Calculated properties

Hf2Ir2Co2GaAl (space group P-4m2)
functional: PBEsol
unit-cell parameter a: 4.339 angstrom
unit-cell edge length c: 6.148 angstrom
theoretical density: 13.71 g/cm^3
mean nearest-neighbour (NN) spacing: 2.654 angstrom
minimum first-shell distance around Ir: 2.648 angstrom
longest Ir bond length in the first coordination shell: 2.669 angstrom